Calculated properties

Q: What does r2SCAN give for F_i–C_i in Si-I (charge -1, Cs symmetry, local vibrational mode: the highest of 3 found about its light atoms) (remark: further local modes may be missing)?
A: The ¹²C→¹³C isotope shift of the harmonic frequency for the defect's C atom is -31.0 cm⁻¹.

Q: What does r2SCAN give for Ti on Si's site next to interstitial C in 4H-SiC [P63mc] (4H polytype, charge +2, Cs symmetry, local vibrational mode: the 2nd highest of 2, mainly a stretch of Si-C, in a phonon gap) (remark: its lab check passed, but had no case like this)?
A: The ¹²C→¹³C isotope shift of the harmonic frequency for the defect's C atom is -8.5 cm⁻¹ and the ²⁸Si→³⁰Si isotope shift of the harmonic frequency for one Si atom 1.88 Å from the defect's C is -4.4 cm⁻¹.

Task: estimate the r2SCAN result for C_O in monoclinic Ga2O3 (charge +4, at a 4-fold site of Ga and a 3-fold site of O, C1 symmetry, local vibrational mode: the highest of 3 found about its light atoms) (remark: its lab check passed, but had no case like this; further local modes may be missing).
Answer: ¹²C→¹³C isotope shift of the harmonic frequency for the defect's C atom -41.5 cm⁻¹ and ¹⁶O → ¹⁸O isotope shift of the harmonic frequency for an O atom 1.28 Å from the defect C atom -12.5 cm⁻¹

Task: estimate the r2SCAN result for Lu_Hf–C_O in monoclinic HfO2 (charge +3, at a 3-fold site of O, C1 symmetry, local vibrational mode: the 3rd highest of 3, mostly of atoms other than the defect's C) (remark: its lab check passed, but had no case like this; the structure may be metastable in r2SCAN; may lie within the host's longitudinal optical band).
Answer: ¹²C→¹³C isotope shift of the harmonic frequency for the defect's C atom -3.4 cm⁻¹